| Formula | System | Theory | Remark | Adsorption energy (negative if bound) [eV] |
|---|---|---|---|---|
| CH4 adsorbed on Si0.5Ge0.5(100) with OH on the Si and H on the Ge of each dimer, on alternate sides of the row | coverage 0.82 per nm², intact | r2SCAN+rVV10 | not checked against measurements; one random arrangement of the alloy | -0.17 |
| BCl3 adsorbed on H-terminated Si(110), with one H on each top Si atom | coverage 0.80 per nm², intact | rev-vdW-DF2//r2SCAN+rVV10 | not checked against measurements | -0.28 |